{"formula": "CsGaBiH", "sg": "P3m1", "xc": "r2SCAN+rVV10", "in-plane (ab) hole effective mass [m_e]": 0.25, "mh* along c [m_e]": 8.5}